Calculated properties

Calculations on tetrakis(tert-butoxo)hafnium adsorbed on a full inhibitor layer of bis(dimethylamino)dimethylsilane (bound by SiMe2(NMe2)2 + H* → SiC4H12N* + C2H7N; 2.1 per nm²) on amorphous SiO2 with 4.1 OH per nm² (1.45 nm² cell, gas at 10 Pa) with transition-state theory on optB88-vdW//r2SCAN+rVV10 (remark: not checked against measurements; crowded by its periodic images; one patch of a glass that a learned potential made; the slab has a lower form; with estimated vibrations) yield a log10 of the equilibrium fractional coverage of the molecular (non-dissociated) precursor state at 250 °C, ignoring its reactions of -4.8.